DFT results

Crystal	Space group	Functional	Result
GaIrLa	No. 62	r²SCAN	nearest-neighbour bond length d(Ir–Ga) 2.67 Å; nearest-neighbour bond length d(La–Ir) 2.97 Å
F4FeMg	No. 15	r2SCAN+U	nearest-neighbour bond length d(Mg–F) 1.97 Å; nearest-neighbour bond length d(Fe–F) 2.03 Å
CoNi2O6Te	No. 146	r2SCAN+U	nearest-neighbour bond length d(Te–O) 1.92 Å; nearest-neighbour bond length d(Co–O) 2.03 Å; nearest-neighbour bond length d(Ni–O) 2.03 Å
Cl6Cs2HgSr	No. 225	r2SCAN+rVV10	nearest-neighbour bond length d(Hg–Cl) 2.64 Å; nearest-neighbour bond length d(Sr–Cl) 2.81 Å; nearest-neighbour bond length d(Cs–Cl) 3.85 Å
Hg2Pt3S6Sn	No. 164	r²SCAN	nearest-neighbour bond length d(Pt–S) 2.36 Å; nearest-neighbour bond length d(Sn–S) 2.60 Å; nearest-neighbour bond length d(Hg–Pt) 2.87 Å
Ni3Te2	C2/m	r2SCAN+rVV10	shortest Ni–Ni bond length 2.42 Å; nearest-neighbour bond length d(Ni–Te) 2.49 Å
Rh3Sn4	No. 12	r²SCAN	nearest-neighbour bond length d(Rh–Sn) 2.65 Å
AlInSr	No. 46	r²SCAN	shortest Al–Al bond length 2.81 Å; nearest-neighbour bond length d(In–Al) 2.85 Å; nearest-neighbour bond length d(Sr–In) 3.33 Å
Cu3Li5O6	No. 1	r²SCAN	nearest-neighbour bond length d(Cu–O) 1.83 Å; nearest-neighbour bond length d(Li–O) 1.87 Å
Ba2RuPtP	P4/nmm	r2SCAN+rVV10	nearest-neighbour bond length d(Ru–P) 2.37 Å; nearest-neighbour bond length d(Ba–Pt) 3.01 Å
N4P2Zn	No. 148	r²SCAN	nearest-neighbour bond length d(P–N) 1.62 Å; nearest-neighbour bond length d(Zn–N) 1.97 Å
CuPt-type AgPd	-	r²SCAN	shortest Ag–Ag bond length 2.82 Å; shortest Pd–Pd bond length 2.82 Å
CuAg2Zn5	I4/mmm	r²SCAN	nearest-neighbour bond length d(Cu–Zn) 2.59 Å; shortest Zn–Zn bond length 2.59 Å; nearest-neighbour bond length d(Ag–Zn) 2.74 Å
MgPd2Sc3	No. 123	r²SCAN	nearest-neighbour bond length d(Sc–Pd) 2.83 Å; nearest-neighbour bond length d(Sc–Mg) 3.12 Å
Ge4MgO12V2	No. 1	r2SCAN+U	nearest-neighbour bond length d(Ge–O) 1.72 Å; nearest-neighbour bond length d(V–O) 1.89 Å; nearest-neighbour bond length d(Mg–O) 2.10 Å
PuP4O12	C2/m	r2SCAN+U	nearest-neighbour bond length d(P–O) 1.48 Å; nearest-neighbour bond length d(Pu–O) 2.32 Å
Ir3Mg13	No. 167	r²SCAN	nearest-neighbour bond length d(Mg–Ir) 2.69 Å
Heusler Ag2InLi	No. 225	r²SCAN	nearest-neighbour bond length d(Ag–In) 2.85 Å; nearest-neighbour bond length d(Li–Ag) 2.85 Å
Ca2Pt4AlGe3	P-4m2	r²SCAN	nearest-neighbour bond length d(Pt–Ge) 2.45 Å; nearest-neighbour bond length d(Pt–Al) 2.53 Å; nearest-neighbour bond length d(Ca–Ge) 3.20 Å
CaCl6NaRu	No. 163	r2SCAN+rVV10	nearest-neighbour bond length d(Ru–Cl) 2.38 Å; nearest-neighbour bond length d(Ca–Cl) 2.71 Å; nearest-neighbour bond length d(Na–Cl) 2.79 Å
MnO6PdRh	No. 163	r²SCAN	nearest-neighbour bond length d(Mn–O) 1.93 Å; nearest-neighbour bond length d(Rh–O) 1.97 Å; nearest-neighbour bond length d(Pd–O) 1.99 Å
Gd2SnH2	I4/mmm	r²SCAN	nearest-neighbour bond length d(Gd–H) 2.28 Å; nearest-neighbour bond length d(Gd–Sn) 3.29 Å
InPt2Sc2	No. 71	r²SCAN	shortest Pt–Pt bond length 2.59 Å; nearest-neighbour bond length d(Pt–In) 2.72 Å; nearest-neighbour bond length d(Sc–Pt) 2.75 Å
InNaS4Si	No. 63	r²SCAN	nearest-neighbour bond length d(Si–S) 2.13 Å; nearest-neighbour bond length d(In–S) 2.47 Å; nearest-neighbour bond length d(Na–S) 2.86 Å